{"formula": "Ir(111), with a quarter layer of O in fcc hollows (2×2)", "case": "intact adsorbed WCl5, coverage 0.98 per nm²", "xc": "r2SCAN on r2SCAN+rVV10 geometries", "remark": "a bond of the surface opens", "work function with the adsorbate [eV]": 5.83}
{"formula": "adsorbate-free Mo (110) facet", "case": "reacted InCl3 (split into In (on Mo) and 3 × Cl (on Mo)), at a coverage of 0.89/nm²", "xc": "r2SCAN on r2SCAN+rVV10 geometries", "remark": "other products may be lower", "work function with the adsorbate [eV]": 4.39}
{"formula": "bare Pnma-NiSi(010) (shortest cell edge along b)", "case": "reacted RuO4 (split into O3Ru (on Ni and Si) and O (on Si)), at a coverage of 0.89/nm²", "xc": "r2SCAN on r2SCAN+rVV10 geometries", "remark": "the thin slab distorts; the surface is metastable, as it has a lower form; other products may be lower", "work function with the adsorbate [eV]": 5.41}
{"formula": "bare RuAl(110)", "case": "intact adsorbed SiMe4, coverage 1.00 per nm²", "xc": "r2SCAN on r2SCAN+rVV10 geometries", "work function with the adsorbate [eV]": 4.05}
{"formula": "bare Cu(111)", "case": "adsorbed product of the step HfCl4 → HfCl3* + Cl*, coverage 1.14 per nm²", "xc": "r2SCAN on r2SCAN+rVV10 geometries", "remark": "the product may have lower forms", "work function with the adsorbate [eV]": 5.09}
{"formula": "adsorbate-free W (110) facet", "case": "reacted Ta(NMe2)5 (split into C8H24N4Ta (on W) and C2H6N (on W)), at a coverage of 0.88/nm²", "xc": "r2SCAN on r2SCAN+rVV10 geometries", "remark": "other products may be lower", "work function with the adsorbate [eV]": 3.17}
{"formula": "(111) surface of TiN with a full oxygen overlayer where the next nitrogen layer would lie and hydrogen on every third oxygen atom", "case": "intact adsorbed NO, at a coverage of 1.08/nm²", "xc": "r2SCAN on r2SCAN+rVV10 geometries", "remark": "an idealized termination; a bond of the surface opens", "work function with the adsorbate [eV]": 4.03}
{"formula": "(2×2)-O_hcp/Ru(0001) at θ_O = 0.25", "case": "adsorbed product of the step Ru(EtCp)2 → C14H17Ru* + H* (Ru(EtCp)2 dissociates at a C-H bond of an ethyl's CH3), at a coverage of 0.99/nm²", "xc": "r2SCAN on r2SCAN+rVV10 geometries", "remark": "the product may have lower forms", "work function with the adsorbate [eV]": 4.03}
{"formula": "bare Rh(111)", "case": "intact adsorbed hexafluorobutadiene, coverage 1.01 per nm²", "xc": "r2SCAN on r2SCAN+rVV10 geometries", "work function with the adsorbate [eV]": 6.06}
{"formula": "pristine NiAl (110) facet", "case": "intact adsorbed thiophene, at a coverage of 1.08/nm²", "xc": "r2SCAN on r2SCAN+rVV10 geometries", "work function with the adsorbate [eV]": 4.05}
{"formula": "adsorbate-free Co (0001) facet", "case": "adsorbed product of the step MoOCl4 → MoOCl3* + Cl*, at a coverage of 1.19/nm²", "xc": "r2SCAN on r2SCAN+rVV10 geometries", "remark": "the product may have lower forms", "work function with the adsorbate [eV]": 5.01}
{"formula": "pristine CoSi2(111) terminated by a complete Si–Co–Si triple layer", "case": "reacted O2 (split into 2 × O (on Si)), at a coverage of 0.91/nm²", "xc": "r2SCAN on r2SCAN+rVV10 geometries", "remark": "other products may be lower", "work function with the adsorbate [eV]": 4.94}
{"formula": "pristine C54 TiSi2(001)", "case": "reacted O3 (split into 3 × O (on Si and Ti)), at a coverage of 0.64/nm²", "xc": "r2SCAN on r2SCAN+rVV10 geometries", "remark": "the thin slab distorts; the surface is metastable, as it has a lower form; other products may be lower", "work function with the adsorbate [eV]": 4.24}
{"formula": "adsorbate-free Ta (110) facet", "case": "intact adsorbed MeOH, at a coverage of 0.81/nm²", "xc": "r2SCAN on r2SCAN+rVV10 geometries", "remark": "at best metastable, as a reacted form is lower", "work function with the adsorbate [eV]": 4.13}